{"compound": "Nb6PbSi", "space_group": "Pm-3", "method": "PET-OMat-S (machine-learned potential)", "formation energy per atom [eV atom⁻¹]": -0.09}
{"compound": "TiZr2NbO8", "space_group": "Pmmm", "method": "PBE", "remark": "doubtful: it includes the strain energy of another functional's geometry", "formation energy per atom [eV atom⁻¹]": -3.00}
{"compound": "La2CeIr9", "space_group": "R3m", "method": "PBEsol", "formation energy per atom [eV atom⁻¹]": -0.49}
{"compound": "Ga2AlBAs4", "space_group": "P3m1", "method": "PBEsol", "formation energy per atom [eV atom⁻¹]": -0.11}
{"compound": "Ta6SnSb", "space_group": "Pm-3", "method": "PBEsol", "formation energy per atom [eV atom⁻¹]": -0.13}
{"compound": "InGa2AlSb4", "space_group": "Cm", "method": "LDA", "formation energy per atom [eV atom⁻¹]": -0.13}
{"compound": "ZnCd3S4", "space_group": "P-43m", "method": "PBEsol", "formation energy per atom [eV atom⁻¹]": -0.68}
{"compound": "In3PAsSb", "space_group": "Cm", "method": "PBEsol+D3", "remark": "doubtful: it includes the strain energy of another functional's geometry", "formation energy per atom [eV atom⁻¹]": -0.15}
{"compound": "NbW2MoS8", "space_group": "Cm", "method": "r2SCAN+D3(BJ)", "formation energy per atom [eV atom⁻¹]": -1.07}
{"compound": "Ti4PdPtNi2Si4", "space_group": "Pm", "method": "MACE-MPA-0 (machine-learned potential)", "formation energy per atom [eV atom⁻¹]": -0.88}
{"compound": "PbSi3C2Ge2", "space_group": "Cmm2", "method": "SCAN", "remark": "doubtful: it includes the strain energy of another functional's geometry", "formation energy per atom [eV atom⁻¹]": 0.46}
{"compound": "W4SnMo3S16", "space_group": "P-6m2", "method": "LDA", "remark": "doubtful: it includes the strain energy of another functional's geometry", "formation energy per atom [eV atom⁻¹]": -0.91}
{"compound": "TaSTe", "space_group": "I-4m2", "method": "PET-OMAD-S (machine-learned potential)", "remark": "doubtful", "formation energy per atom [eV atom⁻¹]": -0.70}
{"compound": "Sb2GaAl2As5", "space_group": "Cm", "method": "PW91", "remark": "doubtful: it includes the strain energy of another functional's geometry", "formation energy per atom [eV atom⁻¹]": -0.11}
{"compound": "CuHfZr", "space_group": "C2/m", "method": "SevenNet-l3i5 (machine-learned potential)", "remark": "doubtful: it relaxed to a cell whose proportions differ from the given one's by over 8%", "formation energy per atom [eV atom⁻¹]": -0.10}
{"compound": "SrGaAl2Si", "space_group": "P-3m1", "method": "PBE", "formation energy per atom [eV atom⁻¹]": -0.23}
{"compound": "Ga2Al3Sb4As", "space_group": "R3m", "method": "PET-MAD-S 1.6 (machine-learned potential)", "formation energy per atom [eV atom⁻¹]": -0.30}
{"compound": "BeZn3S3Se", "space_group": "R3m", "method": "PBE+D3(BJ)", "remark": "doubtful: it includes the strain energy of another functional's geometry", "formation energy per atom [eV atom⁻¹]": -0.82}
{"compound": "BiInO3", "space_group": "Pnma", "method": "PBE", "formation energy per atom [eV atom⁻¹]": -1.33}
{"compound": "W2MoS6O3", "space_group": "Cmmm", "method": "PBEsol", "formation energy per atom [eV atom⁻¹]": -0.75}
{"compound": "PdPtCl4", "system": "sheet", "method": "r2SCAN+D3(BJ)-ATM+SOC", "remark": "doubtful: it includes the strain energy of another functional's geometry", "formation energy per atom [eV atom⁻¹]": -0.54}
{"compound": "fluorite-type Al2Cu", "space_group": "Fm-3m", "method": "SevenNet-l3i5 (machine-learned potential)", "formation energy per atom [eV atom⁻¹]": -0.20, "observed": "Al2Cu (θ, I4/mcm): formation enthalpy = -0.139 eV/atom"}
{"compound": "Al2NP", "space_group": "Pmn21", "method": "SCAN", "remark": "doubtful: it includes the strain energy of another functional's geometry", "formation energy per atom [eV atom⁻¹]": -0.93}
{"compound": "ordered Ta0.75Nb0.25P", "space_group": "C2", "method": "PBEsol", "formation energy per atom [eV atom⁻¹]": -1.04}